DFT results

formula & case & method & remark & quadrupole coupling C_Q of ⁶⁷Zn [MHz] & field-gradient asymmetry η \\
\hline
glassy InGaZnO4 & Zn atom (bonded to 4 O; 2.37 Å from the defect) at an O vacancy holding two H (charge +2; as one H on metal and a hydroxyl; the missing O was bonded to 1 In, 1 Ga and 1 Zn; nearest metals Ga at 1.8 Å, In at 2.4 Å, Zn at 2.5 Å, Zn at 3.0 Å and Ga at 3.6 Å) & r2SCAN & such values missed their lab check; a learned potential made the glass; the sign means little, as η is near 1 & -41.3 & 0.96 \\